Calculated properties

- InGaZnO4 (amorphous, low density, 4.75 g/cm³), O atom (neighbours Zn at 2.00 Å (which has 4 O), In at 2.03 Å (6 O), In at 2.09 Å (5 O); 3.78 Å from the defect) at an O vacancy (charge 0; the missing O was bonded to 3 In; nearest metals In at 1.9 Å, In at 2.1 Å, In at 2.4 Å, Ga at 3.3 Å and Ga at 3.6 Å): r2SCAN meta-GGA (remark: such values missed their lab check; a learned potential made the glass) electric quadrupole coupling constant C_Q of the O-17 nucleus 3.95 MHz, asymmetry parameter of the nuclear quadrupole interaction 0.54